{"compound": "O-site Cl in amorphous In-Ga mixed oxide ([In]:[Ga] = 1:1)", "system": "mean value over the sites", "method": "HSE06 (relaxed in HSE06) + transition-state theory with r²SCAN prefactors", "remark": "a learned potential made the glass; not checked against measurements; a lower hop is often missed; one hop doesn't show how mobile it is", "log10(rate/s⁻¹) of the lowest-barrier Cl hop to a new site, q = +1, T = 100 °C": -13.8, "log10(rate/s⁻¹) of the lowest-barrier Cl hop to a new site, q = +1, T = 250 °C": -6.2, "log10(rate/s⁻¹) of the lowest-barrier Cl hop to a new site, q = +1, T = 400 °C": -2.0}
{"compound": "H at an interstitial site in amorphous In-Ga-Zn oxide (In:Ga:Zn = 5:1:3 at. ratio)", "system": "mean value over the sites", "method": "HSE06 (relaxed in HSE06) + transition-state theory with r²SCAN prefactors", "remark": "a learned potential made the glass; not checked against measurements; leaves out hops that are too fast for the theory, which lowers the mean", "lg(k/s⁻¹) of the lowest-barrier H⁺ hop to a different O at 400 °C, charge state +1": 7.9}
{"compound": "H at an interstitial site in amorphous In-Hf-Zn oxide (In:Hf:Zn = 3:1:2 at. ratio)", "system": "mean value over the sites", "method": "r²SCAN + transition-state theory", "remark": "a learned potential made the glass; not checked against measurements; in r2SCAN it would probably ionise first at some sites", "lg(k/s⁻¹) at 100 °C of the lowest-barrier reaction turning metal-bound H into hydroxyl, q = -1": 0.1, "lg(k/s⁻¹) at 250 °C of the lowest-barrier reaction turning metal-bound H into hydroxyl, q = -1": 3.8, "lg(k/s⁻¹) at 400 °C of the lowest-barrier reaction turning metal-bound H into hydroxyl, q = -1": 5.9}
{"compound": "an O vacancy holding one H in amorphous In-Ga-Mg oxide (In:Ga:Mg = 1:1:1)", "system": "mean over sites", "method": "DD-PBE0 + transition-state theory with r²SCAN prefactors", "remark": "a learned potential made the glass; not checked against measurements", "lg(k/s⁻¹) at 100 °C of the lowest-barrier reaction turning metal-bound H into hydroxyl, q = +1": -1.4, "lg(k/s⁻¹) at 250 °C of the lowest-barrier reaction turning metal-bound H into hydroxyl, q = +1": 2.8, "lg(k/s⁻¹) at 400 °C of the lowest-barrier reaction turning metal-bound H into hydroxyl, q = +1": 5.1}
{"compound": "O at an interstitial site in amorphous In-Ga-Zn oxide (In:Ga:Zn = 3:1:1 at. ratio)", "system": "mean value over the sites", "method": "HSE06 + transition-state theory with r²SCAN prefactors", "remark": "a learned potential made the glass; not checked against measurements; it may sooner change its charge at most sites; a lower hop is often missed", "log10 of the excess O²⁻ hopping rate in s⁻¹ over the lowest barrier, charge state -2, at 100 °C": 0.8, "log10 of the excess O²⁻ hopping rate in s⁻¹ over the lowest barrier, charge state -2, at 250 °C": 4.3, "log10 of the excess O²⁻ hopping rate in s⁻¹ over the lowest barrier, charge state -2, at 400 °C": 6.2}
{"compound": "O-site F in amorphous Ga-Zn mixed oxide ([Ga]:[Zn] = 1:1)", "system": "mean value over the sites", "method": "HISS + transition-state theory with r²SCAN prefactors", "remark": "a learned potential made the glass; not checked against measurements; a lower hop is often missed; one hop doesn't show how mobile it is", "log10(rate/s⁻¹) of the lowest-barrier F hop to a new site, q = +1, T = 100 °C": -9.7, "log10(rate/s⁻¹) of the lowest-barrier F hop to a new site, q = +1, T = 250 °C": -3.2, "log10(rate/s⁻¹) of the lowest-barrier F hop to a new site, q = +1, T = 400 °C": 0.5}
{"compound": "H_O (one H on an O site) in amorphous In-Sn-Zn oxide with In:Sn:Zn = 4:1:1", "system": "mean value over the sites", "method": "HSE06 (relaxed in HSE06) + transition-state theory with r²SCAN prefactors", "remark": "a learned potential made the glass; not checked against measurements; in r2SCAN it would probably ionise first at some sites", "lg(k/s⁻¹) at 100 °C of the lowest-barrier reaction turning metal-bound H into hydroxyl, q = +1": 1.3, "lg(k/s⁻¹) at 250 °C of the lowest-barrier reaction turning metal-bound H into hydroxyl, q = +1": 4.7, "lg(k/s⁻¹) at 400 °C of the lowest-barrier reaction turning metal-bound H into hydroxyl, q = +1": 6.7}
{"compound": "interstitial Cl in amorphous In-Ga-Zn oxide (In:Ga:Zn = 2:3:1)", "system": "mean over sites", "method": "HISS + transition-state theory with r²SCAN prefactors", "remark": "a learned potential made the glass; not checked against measurements; a lower hop is often missed; one hop doesn't show how mobile it is", "log10(rate/s⁻¹) of the lowest-barrier Cl hop to a new site, q = -1, T = 100 °C": -2.5, "log10(rate/s⁻¹) of the lowest-barrier Cl hop to a new site, q = -1, T = 250 °C": 1.9, "log10(rate/s⁻¹) of the lowest-barrier Cl hop to a new site, q = -1, T = 400 °C": 4.3}
{"compound": "interstitial H in amorphous In-Ga-Zn oxide (In:Ga:Zn = 3:2:1)", "system": "mean over sites", "method": "HISS + transition-state theory with r²SCAN prefactors", "remark": "a learned potential made the glass; not checked against measurements; in r2SCAN it would probably ionise first at some sites", "log10 rate constant (s⁻¹) at 100 °C for M–H → M′–H transfer over the lowest barrier, q = -1": 1.9}
{"compound": "H at an interstitial site in amorphous In-W-Zn oxide (In:W:Zn = 3:1:2 at. ratio)", "system": "mean value over the sites", "method": "HISS + transition-state theory with r²SCAN prefactors", "remark": "a learned potential made the glass; not checked against measurements", "lg(k/s⁻¹) of the lowest-barrier H⁺ hop to a different O at 100 °C, charge state +1": 3.3, "lg(k/s⁻¹) of the lowest-barrier H⁺ hop to a different O at 250 °C, charge state +1": 6.0, "lg(k/s⁻¹) of the lowest-barrier H⁺ hop to a different O at 400 °C, charge state +1": 7.6}
{"compound": "amorphous indium gallium oxide (In:Ga = 2:1 in atomic ratio) with interstitial oxygen", "system": "mean value over the sites", "method": "HSE06 + transition-state theory with r²SCAN prefactors", "remark": "a learned potential made the glass; not checked against measurements; it may sooner change its charge at some sites; a lower hop is often missed", "log10 of the excess O²⁻ hopping rate in s⁻¹ over the lowest barrier, charge state -2, at 100 °C": 2.2, "log10 of the excess O²⁻ hopping rate in s⁻¹ over the lowest barrier, charge state -2, at 250 °C": 5.4, "log10 of the excess O²⁻ hopping rate in s⁻¹ over the lowest barrier, charge state -2, at 400 °C": 7.1}
{"compound": "O-site Cl in amorphous Ga-Zn mixed oxide ([Ga]:[Zn] = 5:1)", "system": "mean value over the sites", "method": "HISS + transition-state theory with r²SCAN prefactors", "remark": "a learned potential made the glass; not checked against measurements; a lower hop is often missed; one hop doesn't show how mobile it is", "log10(rate/s⁻¹) of the lowest-barrier Cl hop to a new site, q = +1, T = 100 °C": -9.5, "log10(rate/s⁻¹) of the lowest-barrier Cl hop to a new site, q = +1, T = 250 °C": -3.0, "log10(rate/s⁻¹) of the lowest-barrier Cl hop to a new site, q = +1, T = 400 °C": 0.5}
{"compound": "low-density amorphous InGaZnO₄ (mass density 4.75 g/cm³) containing an H_i defect", "system": "mean value over the sites", "method": "HSE06 (relaxed in HSE06) + transition-state theory with r²SCAN prefactors", "remark": "a learned potential made the glass; not checked against measurements; in r2SCAN it would probably ionise first at some sites; a larger cell would probably lower r2SCAN's barrier at some sites", "lg(k/s⁻¹) at 100 °C of the lowest-barrier reaction turning metal-bound H into hydroxyl, q = -1": -1.3, "lg(k/s⁻¹) at 250 °C of the lowest-barrier reaction turning metal-bound H into hydroxyl, q = -1": 2.9, "lg(k/s⁻¹) at 400 °C of the lowest-barrier reaction turning metal-bound H into hydroxyl, q = -1": 5.3}
{"compound": "amorphous indium aluminum oxide (In:Al = 2:1 in atomic ratio) with interstitial hydrogen", "system": "mean value over the sites", "method": "DD-PBE0 + transition-state theory with r²SCAN prefactors", "remark": "a learned potential made the glass; not checked against measurements; only 6 of 12 sites gave a value; in r2SCAN it would probably ionise first at most sites; a larger cell would probably lower r2SCAN's barrier at some sites", "lg(k/s⁻¹) at 100 °C of the lowest-barrier reaction turning metal-bound H into hydroxyl, q = -1": -1.0, "lg(k/s⁻¹) at 250 °C of the lowest-barrier reaction turning metal-bound H into hydroxyl, q = -1": 3.1, "lg(k/s⁻¹) at 400 °C of the lowest-barrier reaction turning metal-bound H into hydroxyl, q = -1": 5.3}
{"compound": "substitutional H on an O site in amorphous indium tin oxide (In/Sn = 5/1)", "system": "mean value over the sites", "method": "HSE06 (relaxed in HSE06) + transition-state theory with r²SCAN prefactors", "remark": "a learned potential made the glass; not checked against measurements; in r2SCAN it would probably ionise first at some sites", "lg(k/s⁻¹) at 100 °C of the lowest-barrier reaction turning metal-bound H into hydroxyl, q = +1": -1.5, "lg(k/s⁻¹) at 250 °C of the lowest-barrier reaction turning metal-bound H into hydroxyl, q = +1": 2.7, "lg(k/s⁻¹) at 400 °C of the lowest-barrier reaction turning metal-bound H into hydroxyl, q = +1": 5.1}
{"compound": "F at an interstitial site in amorphous In-Ga-Zn oxide (In:Ga:Zn = 1:3:6 at. ratio)", "system": "mean value over the sites", "method": "DD-PBE0 + transition-state theory with r²SCAN prefactors", "remark": "a learned potential made the glass; not checked against measurements; a lower hop is often missed; one hop doesn't show how mobile it is; leaves out hops that are too fast for the theory, which lowers the mean", "log10(rate/s⁻¹) of the lowest-barrier F hop to a new site, q = -1, T = 100 °C": 1.0, "log10(rate/s⁻¹) of the lowest-barrier F hop to a new site, q = -1, T = 250 °C": 4.5, "log10(rate/s⁻¹) of the lowest-barrier F hop to a new site, q = -1, T = 400 °C": 6.4}
{"compound": "O-vacancy defect in a-In-Ga-Zn-O of metal composition In:Ga:Zn = 1:1:2 (atomic)", "system": "mean value over the sites", "method": "HSE06 + transition-state theory with r²SCAN prefactors", "remark": "a learned potential made the glass; not checked against measurements", "log10 k_hop(100 °C) in s⁻¹, minimum-E_m vacancy jump, vacancy charge +2": 4.2}
{"compound": "amorphous Ga₂O₃ with one O atom replaced by F", "system": "mean value over the sites", "method": "HSE06 + transition-state theory with r²SCAN prefactors", "remark": "a learned potential made the glass; not checked against measurements; a lower hop is often missed; one hop doesn't show how mobile it is", "log10(rate/s⁻¹) of the lowest-barrier F hop to a new site, q = +1, T = 100 °C": -6.1, "log10(rate/s⁻¹) of the lowest-barrier F hop to a new site, q = +1, T = 250 °C": -0.8, "log10(rate/s⁻¹) of the lowest-barrier F hop to a new site, q = +1, T = 400 °C": 2.2}
{"compound": "interstitial N₂ in a-InGaZnO with In:Ga:Zn = 3:1:2", "system": "mean over sites beside voids", "method": "r²SCAN + transition-state theory", "remark": "a learned potential made the glass; not checked against measurements; a lower hop is often missed; one hop doesn't show how mobile it is", "log10 of the lowest-barrier hop rate per second for N₂ migration, charge 0, at 100 °C": -10.6, "log10 of the lowest-barrier hop rate per second for N₂ migration, charge 0, at 250 °C": -4.0, "log10 of the lowest-barrier hop rate per second for N₂ migration, charge 0, at 400 °C": -0.4}
{"compound": "fluorine-on-oxygen substitutional defect in amorphous indium-gallium-zinc oxide (In:Ga:Zn molar ratio of 1:2:1)", "system": "mean value over the sites", "method": "HSE06 (relaxed in HSE06) + transition-state theory with r²SCAN prefactors", "remark": "a learned potential made the glass; not checked against measurements; a lower hop is often missed; one hop doesn't show how mobile it is", "log10(rate/s⁻¹) of the lowest-barrier F hop to a new site, q = +1, T = 100 °C": -10.9, "log10(rate/s⁻¹) of the lowest-barrier F hop to a new site, q = +1, T = 250 °C": -4.0, "log10(rate/s⁻¹) of the lowest-barrier F hop to a new site, q = +1, T = 400 °C": -0.2}